First-principles data

Q: What does DFT (r2SCAN) give for HfNbCGa in P63mc (fixed HfNbCSn cell)?
A: The phonon contribution to the basal-plane electrical resistivity at room temperature is 36.13 μΩ-cm, the c-axis electron-phonon resistivity at room temperature is 34.08 μΩ-cm, the λe-ph is 0.343 and the electron MFP at room temperature is 6.973 nm.

Q: What does DFT (r2SCAN) give for BaZnCu in P-6m2?
A: The phonon contribution to the basal-plane electrical resistivity at room temperature is 22.36 μΩ-cm, the c-axis electron-phonon resistivity at room temperature is 33.47 μΩ-cm, the λe-ph is 0.502 and the electron MFP at room temperature is 6.266 nm.

Q: What does DFT (r2SCAN) give for Zr2HfC2N in P-3m1 (fixed Zr2NbC2N cell)?
A: The phonon contribution to the basal-plane electrical resistivity at room temperature is 8.980 μΩ-cm, the c-axis electron-phonon resistivity at room temperature is 13.36 μΩ-cm, the λe-ph is 0.296 and the electron MFP at room temperature is 16.06 nm.

Task: estimate the DFT-PBEsol result for La2NiSi in R3m (fixed La2NiGa cell).
Answer: phonon contribution to the basal-plane electrical resistivity at room temperature 91.67 μΩ-cm, c-axis electron-phonon resistivity at room temperature 84.30 μΩ-cm, λe-ph 0.418 and electron MFP at room temperature 3.846 nm

Q: What does DFT-PBEsol give for MgZnIn in P-62m (fixed MgZnAl cell)?
A: The phonon contribution to the basal-plane electrical resistivity at room temperature is 9.148 μΩ-cm, the c-axis electron-phonon resistivity at room temperature is 7.955 μΩ-cm, the λe-ph is 0.390 and the electron MFP at room temperature is 12.86 nm.

Q: What does DFT (r2SCAN) give for BaLuPd2P2 in P-3m1?
A: The phonon contribution to the basal-plane electrical resistivity at room temperature is 14.43 μΩ-cm, the c-axis electron-phonon resistivity at room temperature is 1190 μΩ-cm, the λe-ph is 0.285 and the electron MFP at room temperature is 12.35 nm.

Task: estimate the DFT (r2SCAN) result for YHfAs in P4/nmm.
Answer: phonon contribution to the basal-plane electrical resistivity at room temperature 28.42 μΩ-cm, c-axis electron-phonon resistivity at room temperature 107.6 μΩ-cm, λe-ph 0.366 and electron MFP at room temperature 4.619 nm

Q: What does DFT (r2SCAN) give for SrMgAg2Ga2 in P-3m1?
A: The phonon contribution to the basal-plane electrical resistivity at room temperature is 11.10 μΩ-cm, the c-axis electron-phonon resistivity at room temperature is 84.95 μΩ-cm, the λe-ph is 0.427 and the electron MFP at room temperature is 9.597 nm.

Task: estimate the DFT (r2SCAN) result for BaPd2Cu3 in P6/mmm (fixed BaNi2Cu3 cell).
Answer: phonon contribution to the basal-plane electrical resistivity at room temperature 10.06 μΩ-cm, c-axis electron-phonon resistivity at room temperature 10.63 μΩ-cm, λe-ph 0.227 and electron MFP at room temperature 15.76 nm

Task: estimate the DFT (r2SCAN) result for HfMo3Ga2C2 in P3m1.
Answer: phonon contribution to the basal-plane electrical resistivity at room temperature 35.33 μΩ-cm, c-axis electron-phonon resistivity at room temperature 352.4 μΩ-cm, λe-ph 0.768 and electron MFP at room temperature 2.922 nm

Task: estimate the DFT (r2SCAN) result for PtAl6Si2 in P-62m.
Answer: phonon contribution to the basal-plane electrical resistivity at room temperature 24.26 μΩ-cm, c-axis electron-phonon resistivity at room temperature 8.688 μΩ-cm, λe-ph 0.423 and electron MFP at room temperature 11.28 nm

Task: estimate the DFT (r2SCAN) result for Ti3Ta3C4Si2 in P3m1.
Answer: phonon contribution to the basal-plane electrical resistivity at room temperature 22.53 μΩ-cm, c-axis electron-phonon resistivity at room temperature 54.98 μΩ-cm, λe-ph 0.453 and electron MFP at room temperature 6.421 nm

Task: estimate the DFT (r2SCAN) result for CaRh2GaSi in I4mm.
Answer: phonon contribution to the basal-plane electrical resistivity at room temperature 18.95 μΩ-cm, c-axis electron-phonon resistivity at room temperature 10.72 μΩ-cm, λe-ph 0.274 and electron MFP at room temperature 10.10 nm

Task: estimate the DFT (r2SCAN) result for MgZr2Cu in P4mm.
Answer: phonon contribution to the basal-plane electrical resistivity at room temperature 24.52 μΩ-cm, c-axis electron-phonon resistivity at room temperature 26.57 μΩ-cm, λe-ph 0.309 and electron MFP at room temperature 7.894 nm

Q: What does DFT (r2SCAN) give for Sr2PtCu3 in R-3m?
A: The phonon contribution to the basal-plane electrical resistivity at room temperature is 68.18 μΩ-cm, the c-axis electron-phonon resistivity at room temperature is 34.95 μΩ-cm, the λe-ph is 0.431 and the electron MFP at room temperature is 5.053 nm.

Q: What does DFT (r2SCAN) give for HfZrMoPt in P4mm?
A: The phonon contribution to the basal-plane electrical resistivity at room temperature is 17.46 μΩ-cm, the c-axis electron-phonon resistivity at room temperature is 23.16 μΩ-cm, the λe-ph is 0.418 and the electron MFP at room temperature is 7.733 nm.

Q: What does DFT-PBEsol give for MgHf4InN2 in P-6m2 (on the lattice of MgTi4InN2)?
A: The phonon contribution to the basal-plane electrical resistivity at room temperature is 29.64 μΩ-cm, the c-axis electron-phonon resistivity at room temperature is 56.50 μΩ-cm, the λe-ph is 0.428 and the electron MFP at room temperature is 7.809 nm.

Task: estimate the DFT (r2SCAN) result for Ti2TaSn in P4/mmm.
Answer: phonon contribution to the basal-plane electrical resistivity at room temperature 28.57 μΩ-cm, c-axis electron-phonon resistivity at room temperature 30.26 μΩ-cm, λe-ph 0.366 and electron MFP at room temperature 5.076 nm

Q: What does DFT (r2SCAN) give for Ti4WRu in P4/mmm (remark: doubtful)?
A: The phonon contribution to the basal-plane electrical resistivity at room temperature is 78.58 μΩ-cm, the c-axis electron-phonon resistivity at room temperature is 169.9 μΩ-cm, the λe-ph is 2.241 and the electron MFP at room temperature is 1.053 nm.

Task: estimate the DFT (r2SCAN) result for Be2Ru in P63/mmc.
Answer: phonon contribution to the basal-plane electrical resistivity at room temperature 42.92 μΩ-cm, c-axis electron-phonon resistivity at room temperature 39.67 μΩ-cm, λe-ph 0.625 and electron MFP at room temperature 2.965 nm

Q: What does DFT (r2SCAN) give for ScZn2Si in P4/mmm?
A: The phonon contribution to the basal-plane electrical resistivity at room temperature is 8.736 μΩ-cm, the c-axis electron-phonon resistivity at room temperature is 13.22 μΩ-cm, the λe-ph is 0.284 and the electron MFP at room temperature is 14.29 nm.

Task: estimate the DFT (r2SCAN) result for Ir3CuAl4 in P4/mmm.
Answer: phonon contribution to the basal-plane electrical resistivity at room temperature 10.81 μΩ-cm, c-axis electron-phonon resistivity at room temperature 20.67 μΩ-cm, λe-ph 0.301 and electron MFP at room temperature 13.03 nm

Q: What does DFT-PBEsol give for Au2Al in P-62m (remark: doubtful)?
A: The phonon contribution to the basal-plane electrical resistivity at room temperature is 16.58 μΩ-cm, the c-axis electron-phonon resistivity at room temperature is 31.53 μΩ-cm, the λe-ph is 0.739 and the electron MFP at room temperature is 7.522 nm.
In experiments on Au2Al (phase not stated), the resistivity is 13.1 μΩ cm.

Q: What does DFT (r2SCAN) give for ZrHf3Al2C2 in P3m1?
A: The phonon contribution to the basal-plane electrical resistivity at room temperature is 12.96 μΩ-cm, the c-axis electron-phonon resistivity at room temperature is 55.24 μΩ-cm, the λe-ph is 0.251 and the electron MFP at room temperature is 10.50 nm.